GGA-PBEsol run on SiO₂(101) (α-cristobalite, 4.9 single silanols/nm²), band of the antisymmetric C-H stretch of CH3 bonded to O (4 modes per cell) at the reacting site after the step O-Hf(OMe)3* → O-HfH(OMe)2* + H2C=O (earlier: Hf(OMe)4 monomer binds at O-H and loses OMe as MeOH), 1.6 nm² surface cell (remark: not checked against measurements; another conformer than in r2SCAN+rVV10; the product may have lower forms) finished: I_IR per cell (E ⊥ surface) = 28 km/mol